Simulation summary

DFT-HSE06 gives Pb2Li4S5O (space group Cm) a density of 4.143 g/cm³, a mean distance to the nearest neighbour of 2.261 Å, a lattice constant a of 6.637 Å, a lattice constant b of 11.90 Å, a lattice constant c of 6.631 Å and a β of the conventional cell of 108.7 °.
vdW-DF-C09 predicts that CTe2 (space group Cmce) (at 3 GPa) (remark: without LO-TO splitting) has a highest zone-center phonon of 917 cm-1.